A (0 0 1)-oriented surface of Ni₄P₃Sc in Amm2 was studied in the study of adsorption in HSE06+D4 (starting from r2SCAN's structures), where its adsorption energy of H by HSE06+D4 equals -0.71 eV, its adsorption energy of CO by HSE06+D4 equals -1.50 eV and its adsorption energy of H less that of CO by HSE06+D4 equals 0.79 eV. A (1 1 1)-oriented surface of Mg₂Si in Fm3̄m was studied in the study of adsorption in HSE06+D4 (starting from r2SCAN's structures) (remark: at this coverage), where its adsorption energy of H by HSE06+D4 equals 0.93 eV.